Simulation summary

When Si diffusion in bulk hcp Ru is calculated with DFT (PBEsol) (remark: the same calculation in r2SCAN missed its lab check), the migration barrier of the pair of substitutional Si and a vacancy on Ru sites is 1.88 eV.